Simulation summary

RbCrCl3 (C2/c)
functional: MACE-MPA-0 (machine-learned potential)
remark: not the ground state
E_form: -1.49 eV atom⁻¹

CoPdZrSi2 (#22)
functional: DFT (r2SCAN)
transverse wave speed cT in a polycrystalline solid: 3.555 km/s
Debye temperature (elastic): 484.1 K